Simulation summary

Crystal	Symmetry	Functional	Signed inversion gap at the r2SCAN level (positive if normal, negative if inverted) [eV]
RbSb2	C2/m	r2SCAN with spin-orbit coupling	1.28
trigonal PbP	P-3m1	r2SCAN with spin-orbit coupling	0.44
monoclinic RaPoO3	P2_1/c	r2SCAN with spin-orbit coupling	0.28
rhombohedral SrTl2P2	R-3m	r2SCAN with spin-orbit coupling	-0.60
tetragonal ThAsF	P4/nmm	r2SCAN with spin-orbit coupling	-0.03
orthorhombic KLi2Sb	Pmmn	r2SCAN with spin-orbit coupling	1.39
rhombohedral ordered Na0.5Li0.5Pb	R-3m	r2SCAN with spin-orbit coupling	-2.42
rhombohedral CaGe2P2	R-3m	r2SCAN with spin-orbit coupling	0.06
rhombohedral TlBiSe2	R-3m	r2SCAN with spin-orbit coupling	-0.05
tetradymite (Bi2Te2S)	-	r2SCAN with spin-orbit coupling	-0.18
rock salt HgO	Fm-3m	r2SCAN with spin-orbit coupling	-0.31
trigonal TlTe	P-3m1	r2SCAN with spin-orbit coupling	-1.18
monoclinic Na5Bi2H	C2/m	r2SCAN with spin-orbit coupling	-0.33
trigonal Mg2HgSb2	P3m1	r2SCAN with spin-orbit coupling	0.25
rhombohedral Na4HgBi2	R-3m	r2SCAN with spin-orbit coupling	0.15
rhombohedral Pb2PoSe	R-3m	r2SCAN with spin-orbit coupling	0.13
cubic Li2CaPb	Fm-3m	r2SCAN with spin-orbit coupling	-0.43
tetradymite-type Bi2Te2Se	R-3m	r2SCAN with spin-orbit coupling	-0.19
rhombohedral PbGeSe2	R-3m	r2SCAN with spin-orbit coupling	-0.02
rhombohedral Ba3Sn2Te2	R-3m	r2SCAN with spin-orbit coupling	-0.37
tetragonal ThCuSnSb	P4/nmm	r2SCAN with spin-orbit coupling	-1.45
hexagonal CaHgPb	P6_3mc	r2SCAN with spin-orbit coupling	-1.95
hexagonal Na2SrPb	P6_3/mmc	r2SCAN with spin-orbit coupling	-1.06
rhombohedral PbSnTe2	R-3m	r2SCAN with spin-orbit coupling	0.02